DFT results

formula  symmetry  system  method  result
Sn3GeS4  Cm  -  LDA  lowest optical-branch frequency at the BZ center (negative for an imaginary mode) -50.94 cm-1
Ba₂ScTaO₆  P4/mmm  biaxially strained by -3.6% in the (001) plane, cell otherwise fixed  PBE  lowest optical-branch frequency at the BZ center (negative for an imaginary mode) 95.14 cm-1
β-quartz silicon(IV) oxide  -  (10-10) in-plane biaxial strain of -1.5%  Vashishta (force field)  lowest optical-branch frequency at the BZ center (negative for an imaginary mode) -112.7 cm-1
Ge₂NI  -  sheet  PBE  lowest optical-branch frequency at the BZ center (negative for an imaginary mode) -42.35 cm-1
Cu3In2AlO6  C2/m  -  MACE-MPA-0 (machine-learned potential)  lowest optical-branch frequency at the BZ center (negative for an imaginary mode) 73.77 cm-1
wurtzite gallium monophosphide  P6₃mc  -0.8% [0001] uniaxial strain  PBEsol  lowest optical-branch frequency at the BZ center (negative for an imaginary mode) 71.87 cm-1
ordered W₀.₅Mo₀.₅SeTe  P-6m2  -  optB88-vdW  lowest optical-branch frequency at the BZ center (negative for an imaginary mode) 18.92 cm-1
Fe₂PtPd  I4/mmm  -  PET-OMat-S (machine-learned potential)  lowest optical-branch frequency at the BZ center (negative for an imaginary mode) 105.7 cm-1
Pb₂NbTiO₆  R3m  -  SevenNet-l3i5 (machine-learned potential)  lowest optical-branch frequency at the BZ center (negative for an imaginary mode) -31.11 cm-1
rhombohedral germanium(II) telluride  -  (0001) in-plane biaxial strain of +2%  PBEsol  lowest optical-branch frequency at the BZ center (negative for an imaginary mode) 38.82 cm-1
KBaAu2Al2  Cm  -  PET-OMat-S (machine-learned potential)  lowest optical-branch frequency at the BZ center (negative for an imaginary mode) 37.41 cm-1
BaAlSi  P-6m2  (0001) in-plane biaxial strain of -1.5%  PBEsol  lowest optical-branch frequency at the BZ center (negative for an imaginary mode) 109.6 cm-1
orthorhombic strontium dihydride  -  (001) in-plane biaxial strain of -1.2%  PBE  lowest optical-branch frequency at the BZ center (negative for an imaginary mode) 75.61 cm-1; average electronic part of the relative permittivity 4.110; mean long-wavelength refractive index 2.027
Ba₂ZrS₄  I4/mmm  -  LDA  lowest optical-branch frequency at the BZ center (negative for an imaginary mode) -59.23 cm-1
xenotime-type scandium(III) phosphate  -  biaxially strained by +2% in the (001) plane, cell otherwise fixed  PBE  lowest optical-branch frequency at the BZ center (negative for an imaginary mode) 140.4 cm-1; average electronic part of the relative permittivity 3.776; mean long-wavelength refractive index 1.943; birefringence Δn (ne − no) 0.180
YSc₂InN₄  Cm  -  PET-OMAD-S (machine-learned potential)  lowest optical-branch frequency at the BZ center (negative for an imaginary mode) 99.25 cm-1